When an N atom (in C12H31MoN4; bonded to H, C and Mo; accepting an H bond from O) of the adsorbed product of the step O-H* + Mo(NtBu)2(NMe2)2 → O-Mo(NtBu)(NHtBu)(NMe2)2* on SiO2(101) (α-cristobalite, single SiOH: 4.9 nm⁻²) (0.61 nm⁻² coverage) is calculated with r2SCAN ΔSCF on r2SCAN+rVV10 geometries (remark: not checked against measurements; the product may have lower forms), the core-level N 1s binding-energy shift (relative to N bonded to C and Mo in gaseous Mo(NtBu)2(NMe2)2) is 0.95 eV, the initial-state part of the N 1s shift (relative to N bonded to C and Mo in gaseous Mo(NtBu)2(NMe2)2) is 1.01 eV and the final-state (screening) part of the N 1s shift (relative to N bonded to C and Mo in gaseous Mo(NtBu)2(NMe2)2) is -0.06 eV. We ran PBEsol ΔSCF on r2SCAN+rVV10 geometries on an N atom (in Cl2H2NSi; bonded to 2 H and Si; donating an H bond to N) of the adsorbed product of the step N-SiCl3* + NH3 → N-SiCl2(NH2)* + HCl (earlier: SiCl4 binds at N-H and loses Cl as HCl) on Si3N4(0001) (β phase, NH2: 6.0 nm⁻², NH: 6.0 nm⁻²) (0.67 nm⁻² coverage) (remark: not checked against measurements; the product may have lower forms) and found that its shift in N 1s core ionisation energy relative to nitrogen attached to 3 H in NH3 gas is -2.91 eV.